Simulation summary

Compound  Symmetry  Functional  Remark  Mixing enthalpy (reference states: Pt and Ag, both in space group Fm-3m) [meV/atom]
AgPt  P4/mmm  EAM (force field)  doubtful: the cell and its end members may not have kept one structure  241.3